First-principles data

Task: estimate the r2SCAN+rVV10 result for PtNi6 in R-3.
Answer: density of states within about 0.4 eV of the Fermi level 1.153 states/eV per atom, spin polarisation near the Fermi level -75.04 % and largest spin moment on one atom 0.824 μB

Q: What does SCAN+rVV10 give for Pt2Pd5Al in Pbam?
A: The density of states within about 0.4 eV of the Fermi level is 0.987 states/eV per atom.